DFT results

- clean Ru(0001) surface, band of the skeletal bend at CH bonded to two C and N (mixed with the rock of CH3 bonded to C; Ru-N stretch of N bonded to two C and Ru; the highest in wavenumber of 3 such; one mode per cell) at the reacting site after the step SiH3(NiPr2) → SiH3* + NiPr2*, slab model with a cell area of 1.0 nm²: rev-vdW-DF2 (remark: such values missed their lab check in r2SCAN+rVV10; the product may have lower forms) harmonic vibrational wavenumber ν̃ 417 cm-1
- hydroxylated α-cristobalite SiO2(101) (single silanols, 4.9 OH/nm²), band of the bend of OH bonded to Hf and Zr (one mode per cell) at the reacting site after the step Zr-O-H* + Hf(NMe2)4 → Zr-O-Hf(NMe2)3* + HNMe2 (earlier: ZrCl4 binds at O-H and loses Cl as HCl, then H2O replaces the grafted group's Cl with OH, releasing HCl (three times)), slab model with a cell area of 1.6 nm²: r2SCAN+rVV10 (remark: such values missed their lab check in r2SCAN+rVV10; the product may have lower forms) harmonic vibrational wavenumber ν̃ 494 cm-1, harmonic wavenumber after deuteration (H → D) 382 cm-1